Computed values

r²SCAN predicts that Ta3PdZn2 (P4/mmm) (remark: without LO-TO splitting) has a maximum zone-center phonon frequency (no LO-TO splitting) of 231 cm^-1.
r²SCAN gives InGaAl2P4 (P-42m) (+2.4% uniaxial strain along [001]) (remark: without LO-TO splitting) a maximum zone-center phonon frequency (no LO-TO splitting) of 419 cm^-1.
GGA-PBEsol gives Rb2PbCd2Te4 (C2/m) (remark: without LO-TO splitting) a maximum zone-center phonon frequency (no LO-TO splitting) of 161 cm^-1.
r2SCAN+D3(BJ)-ATM gives Zn2GeSiN4 (I-4, tetragonal) (remark: without LO-TO splitting) a maximum zone-center phonon frequency (no LO-TO splitting) of 842 cm^-1.